Simulation summary

Task: estimate the ωB97M-V/C-PCM//B3LYP-D4 with no outer waters and a literature proton hydration energy result for the aqueous half-reaction [Ru(HO2)(H2O)5]³⁺ + e⁻ ⇌ [Ru(HO2)(H2O)5]²⁺ (ligand, in any protonation state: peroxide) (remark: the same calculation in ωB97M-V/SMD missed its lab check; a structure keeps a stray imaginary mode; a ligand is largely a radical, so the oxidation state is only formal).
Answer: E° vs SHE 2.81 V

Task: estimate the r2SCAN result for Al on Si's site next to B on Si's site in 4H-SiC (P63mc) (4H polytype, charge -1, Cs symmetry, local vibrational mode: the 2nd highest of 3, mostly of atoms other than the defect's B, in a phonon gap) (remark: its lab check passed, but had no case like this).
Answer: ¹¹B→¹⁰B isotope shift of the harmonic frequency for the defect's B atom 2.6 cm⁻¹

Task: estimate the rev-vdW-DF2 result for bilayer HfSe2 in antiparallel alignment as it slides from the AbC AcB to the AbC BaC configuration (-2% in-plane biaxial strain, sites labeled bottom to top, uppercase for anions and lowercase for cations) (remark: not checked against measurements).
Answer: in-plane lattice parameter a constrained to the monolayer value with the stated strain applied 3.659 Å, 2D elastic stiffness c11 (single layer) 81.8 N/m and 2D elastic stiffness c12 (single layer) 17.9 N/m

Task: estimate the r2SCAN+rVV10 on rescaled r2SCAN geometries result for the S–vacancy complex in Ir (Fm-3m) (S coordinated by 8 Ir) (remark: not checked against measurements; the small cell strains the interstitial, raising its energy).
Answer: binding energy E_b between the vacancy and the S interstitial (zero-point vibrations omitted, positive if binding is favourable) 4.42 eV and trapping energy of interstitial sulfur at the vacancy (positive if trapping is favourable, including r2SCAN zero-point energy) 4.47 eV

Task: estimate the r2SCAN-D4//ωB97X-D3(BJ) result for the gas-phase dissociative electron attachment e⁻ + 4-CF3C6H4NH2 → C7H5F3N⁻ (SMILES [NH]c1ccc(C(F)(F)F)cc1) + H (parent molecule: 4-(trifluoromethyl)aniline) (remark: not checked against measurements).
Answer: reaction threshold energy from thermochemistry at 0 K 1.64 eV

Q: What does r2SCAN+rVV10 give for interstitial Zr inside the layer in free-standing monolayer 1T-ZrS2 (remark: such values missed their lab check)?
A: The ε(1+/2+) − E_v is 0.98 eV, the E_c − ε(1+/2+) is 0.55 eV and the vacuum-referenced (+2/+1) charge transition level is -5.82 eV.

Q: What does ωB97M-V//PBE0-D3(BJ) give for the gas-phase reaction SiMe(OMe)3 + H2O → SiMe(OH)(OMe)2 + MeOH (remark: not checked against measurements; the barrier from the reactants' complex may be much higher)?
A: The enthalpy of activation at 298 K (one step, relative to separated reactants) is 92.4 kJ/mol, the single-step Gibbs energy of the transition state relative to separated reactants at 298 K and 1 bar is 145 kJ/mol, the single-step Gibbs energy of the transition state relative to separated reactants at 500 K and 1 bar is 180 kJ/mol and the single-step Gibbs energy of the transition state relative to separated reactants at 700 K and 1 bar is 214 kJ/mol.

Q: What does PBEsol ΔSCF on HSE06 geometries give for an O atom (bonded to 2 Si at 1.67 to 1.68 Å and 1 In at 2.34 Å; 5.4 Å from the defect's centre; 2.9 Å into the amorphous SiO2 from the interface) at an O vacancy (charge +2; 1.3 Å into the amorphous InGaZnO4 from the interface) in a stack of amorphous SiO2 on amorphous InGaZnO4 (remark: atoms' shifts narrowly missed their lab check; one small model of the interface; includes a wider rearrangement of the stack; atoms move off their sites; includes this model's interface dipole)?
A: The O 1s CLS, screening part (ref. mean line inside defect-free a-InGaZnO4) is 1.40 eV.